Calculated properties

Q: What does PBEsol on HSE06 geometries give for a complex of S replacing O and S replacing O in monoclinic hafnium dioxide [P2_1/c] (charge -1, spin 1/2, on the O site with 3 Hf at a mean 2.08 Å and the O site with 3 Hf at a mean 2.08 Å, about C1 symmetry, nucleus: Hf with 7 O at 2.04 to 2.20 Å, 4.02 Å from the atom with the most spin)?
A: The net spin on the atom (in its Voronoi cell) is 0.020 electrons.

Task: estimate the DD-PBE0 on HSE06 geometries result for Sr replacing Zr in m-zirconium oxide (charge -1, spin 1/2, about C1 symmetry, nucleus: Sr with 7 O at 2.29 to 2.49 Å, part of the defect, 2.38 Å from the atom with the most spin) (remark: this charge is never the stable one; the sign means little, as η is near 1).
Answer: quadrupole coupling eQVzz/h of ⁸⁷Sr 71.2 MHz

Q: What does r2SCAN+rVV10 give for octafluorocyclobutane adsorbed on Si(100)-(2×1), with one NH2 and one H on each dimer, and every NH2 on the same side of the row (adsorbed without dissociation, 0.85/nm²)?
A: The deformation energy of the surface is 0.01 eV, the deformation energy of the adsorbate is 0.00 eV, the interaction energy of the deformed adsorbate and surface is -0.36 eV and the nonlocal dispersion term of the adsorption energy is -0.28 eV.

Q: What does r2SCAN+rVV10 give for polar o-Hf0.5Zr0.5O2 with 6.25% of the cations replaced by Tm and 1.56% of the O sites left vacant as compensation (mechanically free, single Hf15Zr15Tm2O63 SQS, monodomain, long axis as 1, polarization as 3, sign of P taken from the fluorite reference) (remark: not checked against measurements)?
A: The elastic constant C11 is 378 GPa, the elastic constant C22 is 388 GPa, the elastic constant C33 is 382 GPa, the elastic constant C23 is 128 GPa, the elastic constant C13 is 117 GPa and the elastic constant C12 is 152 GPa.

Q: What does r2SCAN+rVV10 give for perovskite (KTaO3)_8 containing 1 substitutional Nb at Ta positions (fully optimized at 0 GPa, space group R3m, pseudocubic axes chosen so that a ≤ b ≤ c) (remark: this method missed its lab check; functionals disagree on whether it's polar; the soft mode is very sensitive to the pseudopotentials; the cell is polar, so this may be a frozen ferroelectric's response)?
A: The soft-mode frequency along a is 82 cm-1, the soft-mode frequency along b is 82 cm-1, the soft-mode frequency along c is 82 cm-1, the soft-mode share of the ionic permittivity along a is 0.60, the soft-mode share of the ionic permittivity along b is 0.60 and the soft-mode share of the ionic permittivity along c is 0.60.

Task: estimate the rev-vdW-DF2 result for ZrHCp2Cl adsorbed on Al-terminated D023-ZrAl3(110) (remark: some starts fell apart, so it may be short-lived).
Answer: net Bader charge on the adsorbate -0.59 e, work function change on adsorption (one adsorbate per 2.45 nm²) -0.54 eV and highest harmonic wavenumber of the adsorbate 3156 cm-1

Task: estimate the optB86b-vdW on r2SCAN geometries result for Cd replacing Mo in dimolybdenum carbide [Pbcn] (chemical-potential range limited by precipitation of the pure elements or by vacancies forming spontaneously, without other compounds as competing phases) (remark: not checked against measurements).
Answer: solution energy (Mo-rich, Cd from bulk Cd) 2.83 eV and solution energy (C-rich, Cd from bulk Cd) 2.55 eV

Task: estimate the r2SCAN ΔSCF on HSE06 geometries result for an O atom (bonded to 2 Si at 1.62 to 1.68 Å with an angle of 116°; 3.0 Å from the defect's centre; 0.4 Å into the amorphous SiO2 from the interface) at a Ge dangling bond (backed by two Si and one Ge) (charge 0; spin moment 1 μB; 1.4 Å into the Si0.75Ge0.25 from the interface) in a stack of SiO2 on relaxed Si0.75Ge0.25(001) (remark: atoms' shifts narrowly missed their lab check; one small model of the interface; the alloy is an ordered stand-in; the mean of any spin-split line).
Answer: core-level O 1s binding-energy shift (relative to the mean line inside the amorphous SiO2 without the defect) -1.41 eV

Task: estimate the LAK on r2SCAN geometries result for a Zn atom (bonded to 5 O; 3.66 Å from the defect) at interstitial H (charge -1; as H on metal; nearest metals In at 1.8 Å, In at 2.1 Å, In at 2.8 Å, In at 3.1 Å and In at 3.2 Å) in amorphous In-Zn oxide (In:Zn = 5:1) (remark: such values missed their lab check; a learned potential made the glass; usually not the lowest form at this charge; the sign means little, as η is near 1).
Answer: quadrupole coupling C_Q of ⁶⁷Zn 15.8 MHz

Task: estimate the r2SCAN result for Se replacing O in monoclinic gallia (4-coordinate O site, mean O–Ga bond length 2.01 Å, spin-only moments 0 μB (charge +6) and 1 μB (charge +5)) (remark: it has rearranged away from the named sites; one charge is never the lowest (negative U); an unsure charge correction; such values missed their lab check).
Answer: relaxation energy (charge +6, from the geometry of charge +5) 1.80 eV, Huang Rhys factor (charge +6, from the geometry of charge +5) 36, effective phonon energy (charge +6, along the +6/+5 configuration coordinate) 47 meV and effective phonon energy (charge +5, along the +6/+5 configuration coordinate) 31 meV

Task: estimate the optB88-vdW//rev-vdW-DF2 result for the reaction HCHO* → CH2* + O* on Ru(0001) precovered with 1.3 PhEt per nm² (1.59 nm² cell, PhEt: ethylbenzene) (remark: the same calculation in rev-vdW-DF2 missed its lab check on clean surfaces' barriers; the clean surface's cell may differ in width).
Answer: energy of the transition state less that on the clean surface, both relative to the gas 0.05 eV

Task: estimate the transition-state theory with Eckart tunneling on r2SCAN-D4//ωB97X-D3(BJ) result for the gas-phase reaction SiBr(OH)3 + H2O → Si(OH)4 + HBr (remark: the same calculation in ωB97M-V missed its lab check on rates).
Answer: log10 of the rate constant in cm³ molecule⁻¹ s⁻¹ (100 °C, high-pressure limit) -20.8, log10 of the rate constant in cm³ molecule⁻¹ s⁻¹ (200 °C, high-pressure limit) -19.4, log10 of the rate constant in cm³ molecule⁻¹ s⁻¹ (300 °C, high-pressure limit) -18.5 and log10 of the rate constant in cm³ molecule⁻¹ s⁻¹ (400 °C, high-pressure limit) -17.8

Task: estimate the rev-vdW-DF2 result for the reaction Ni(Me-amd)2* → Ni(Me-amd)* + Me-amd* on Al/Ni-terminated NiAl(110) precovered with 7.3 CH3 per nm² (1.64 nm² cell, Me-amd: N,N'-dimethylacetamidinate) (remark: this method missed its lab check on clean surfaces' barriers; the surface itself rearranges; a bond is so stretched that an adsorbate may be little more than its pieces; the layer rearranges into a higher form than its reference, and a lower one may exist).
Answer: activation barrier from the adsorbed reactant 0.47 eV

Q: What does HSE06 give for interstitial H in a non-crystalline In-Hf-Zn mixed oxide (In:Hf:Zn = 3:1:2 by moles of metal) (mean value over the sites) (remark: a learned potential made the glass; not checked against measurements)?
A: The lowest single-hop barrier (charge +1, the proton moves to another O) is 0.67 eV.

Task: estimate the r2SCAN result for the Mg_Cu–P_Cu defect pair in copper [Fm-3m] (supercell of 108 sites, pair distance 2.67 Å, ideal sites 2.53 Å apart, 4 shared host neighbours).
Answer: shortest P-Cu distance 2.41 Å and displacement of P off the lattice site 0.13 Å

Task: estimate the HSE06 on r2SCAN geometries result for an O atom (bonded to 3 In; 3.72 Å from the defect) at two interstitial H from a split H2 (charge 0; as one H on metal and a hydroxyl; the metals nearest to either H are Zn at 1.6 Å, Zn at 2.4 Å, In at 2.5 Å, Zn at 2.6 Å and In at 2.7 Å) in amorphous In-Zn oxide (In:Zn = 2:1) (remark: such values missed their lab check; a learned potential made the glass).
Answer: quadrupole coupling C_Q of ¹⁷O 5.97 MHz

Task: estimate the RPBE ΔSCF on r2SCAN+rVV10 geometries result for a C atom (in C5H4; bonded to 2 C, and to 2 Mo of the surface) of the adsorbed product of the step C5H5* → C5H4* + H* (earlier: Cp is adsorbed alone) on clean Mo(110) surface (0.89 nm⁻² coverage) (remark: not checked against measurements; the product may have lower forms).
Answer: core-level C 1s binding-energy shift (relative to C bonded to H and 2 C in gaseous CpH, C-C 1.35 to 1.46 Å, after adding the adsorbate-free surface's work function) -1.90 eV

Task: estimate the r2SCAN+rVV10//rev-vdW-DF2 result for Ti(N(CH3)2)2Cl2 adsorbed on Si-terminated C54-TiSi2(111) precovered with 3.7 N(CH3)2 per nm² (1.36 nm² surface supercell) (remark: the same calculation in rev-vdW-DF2 missed its lab check on clean surfaces; it binds differently on the clean surface).
Answer: change in adsorption energy from the clean surface (positive if weaker) 1.32 eV

Q: What does DD-PBE0 on HSE06 geometries give for Si replacing Y in cubic yttrium(III) oxide [Ia-3] (charge +2, spin 1/2, on the Y site with 6 O at a mean 2.28 Å, about C1 symmetry, nucleus: Si with 4 O at 1.68 to 1.69 Å, part of the defect, 2.97 Å from the atom with the most spin) (remark: the isotropic part lacks core polarization)?
A: The isotropic ²⁹Si hyperfine coupling a is 2.25 MHz and the axial ²⁹Si hyperfine coupling b (A∥ = a + 2b) is -0.50 MHz.

Task: estimate the ωB97M-V//ωB97X-D3(BJ) result for the gas-phase dissociation MgCp(CF3)⁺ → Mg(CF3)⁺ + Cp (remark: not checked against measurements).
Answer: dissociation energy at 0 K 2.21 eV

Q: What does rev-vdW-DF2 give for Pt(MeCp)Me3 adsorbed on θ-TaN(0001), with a full layer of NH in the places of the next N (coverage 1.12 per nm², intact) (remark: not checked against measurements; an idealized termination)?
A: The adsorption energy (negative if bound) is -0.62 eV.

Task: estimate the rev-vdW-DF2 result for an ordered monolayer of the carboxylic acid C13H26O2 (R-COOH → RCOO* + ½ H2, R = dodecyl) on bare Ir(111) surface (surface density 4.49 molecules per nm², 2 in each cell) (remark: not checked against measurements).
Answer: work function of the uncoated surface 5.78 eV

Task: estimate the HSE06 result for Ge on Zn's site in ZnTe [F-43m] (in its lowest form at each charge) (remark: not checked against measurements).
Answer: relaxation volume (charge +2, Fermi level at the valence band top) 14.8 Å³, relaxation volume (charge +2, Fermi level at the conduction band bottom) 49.9 Å³, slope of the formation energy with tensile biaxial strain in the (001) plane (charge +2, Fermi level at the valence band top) -41 meV/% and slope of the formation energy with tensile strain under uniaxial stress along [110] (charge +2, Fermi level at the valence band top) -20 meV/%

Task: estimate the r2SCAN result for interstitial Mn in FeSi-type ruthenium monosilicide.
Answer: distance from the Mn atom to its nearest neighbour, Si (charge +3) 2.08 Å and distance from the Mn atom to its nearest neighbour, Si (charge -1) 2.09 Å

Task: estimate the HISS result for C replacing Al in wurtzite aluminum nitride (total magnetization (μB): 1 for q = -2, 0 for q = -3, metastable minimum for q = -2) (remark: one charge is never the lowest (negative U)).
Answer: mass-weighted displacement ΔQ between the charge states (-2/-3) 1.49 amu^½ Å and largest displacement of an atom between the charge states (-2/-3) 0.15 Å

Q: What does RPBE give for diffusion of the pair of substitutional W and a vacancy on Si sites along the (110) twin boundary in MnP-type NiSi (remark: not checked against measurements; a path might leave an antisite behind; may depend on the cell's width)?
A: The migration barrier (along [001]) is 1.42 eV, the migration barrier (along [1-10]) is 1.42 eV, the migration barrier in the easiest direction minus the bulk's is 0.26 eV and the migration barrier in the easiest direction minus the bulk's, plus the segregation energy is -1.40 eV.

Q: What does HISS give for an O vacancy near the a-Al2O3/SnO(001) interface (1.5 Å deep in the a-Al2O3 layer measured from interface 2, bonded to 3 Al) (remark: one site in one model; one charge is only metastable; the same calculation in HSE06 missed its lab check)?
A: The transition level above valence band of SnO (+1/0) is -0.28 eV.

Q: What does r2SCAN+rVV10 give for the reaction Si-O + NH3 → Si-NH2 + H-O of one molecule with one Si-O bond in amorphous phase of HfSiO4 (initial state with the molecule next to one 1.6 Å bond chosen for a low-lying TS, where the attacked Si has 4 O neighbors and the leaving O has 2 Si, at 130° to that bond) (remark: a learned potential made the glass; other bonds change too)?
A: The distance from the attacked Si to the leaving O is 1.61 Å, the distance from the attacked Si to the molecule's N is 4.39 Å, the distance from the molecule's N to the transferred H is 1.03 Å and the distance from the leaving O to the transferred H is 2.81 Å.

Q: What does r2SCAN give for an O atom (bonded to 4 Zn; 3.80 Å from the defect) at an O vacancy holding one H (charge -1; as H on metal; the missing O was bonded to 2 In and 1 Zn; nearest metals In at 1.7 Å, Zn at 1.8 Å, In at 2.6 Å, Zn at 2.8 Å and In at 3.0 Å) in amorphous In-Zn-O with In:Zn = 1:5 (remark: not checked against measurements; a learned potential made the glass; it may ionize in a larger cell; metals trap two of the electrons, and in HSE06 such forms are almost never as stable as charge +1; without the cell's charged background, about 0.2 eV higher per unit of positive charge; with the core hole its sign may differ)?
A: The initial-state O 1s binding-energy shift (relative to its element's mean in the defect-free film) is 0.01 eV and the initial-state O 1s binding-energy shift (relative to the same atom without the defect) is 0.05 eV.

Task: estimate the r2SCAN+rVV10 result for the reaction W-O + HF → W-F + H-O of one molecule with one W-O bond in amorphous phase of WO3 (mean of representative bonds, n = 3) (remark: barely checked against measurements; a learned potential made the glass; its cells are open ones, with large voids; probably about 0.2 eV too low, to judge by coupled cluster on molecules; the search is unsure in glasses with a metal; at some sites the attacked bond doesn't fully break).
Answer: transition-state energy (relative to the free gas and the empty glass) 0.52 eV

Task: estimate the HSE06 ΔSCF on r2SCAN+rVV10 geometries result for a Cl atom (in Cl3H5HfN3Ti; bonded to Ti; one of 2 alike) of the adsorbed product of the step Hf-N-H* + TiCl4 → Hf-N-TiCl3* + HCl (earlier: HfCl4 binds at N-H and loses Cl as HCl, then NH3 replaces the grafted group's Cl with NH2, releasing HCl (three times)) on β-Si3N4(0001) slab terminated by 6.0 NH2 and 6.0 NH per square nanometer of surface (0.67 nm⁻² coverage) (remark: its lab check passed, but had no case like this; the product may have lower forms).
Answer: core-level Cl 2p3/2 binding energy (from the vacuum level of the adsorbate-free surface, calibrated to one measured line) 201.72 eV

Q: What does r2SCAN+rVV10 give for Ti-doped antipolar orthorhombic Pbca Hf0.5Zr0.5O2 with 12.5% of the cation sites occupied by Ti (epitaxially strained to the (111) plane of the polar phase at +2% biaxial strain, in its own lowest-energy orientation, single Hf14Zr14Ti4O64 SQS)?
A: The volume per cation site is 33.44 Å³ and the mean in-plane stress (positive if tensile) is 8.4 GPa.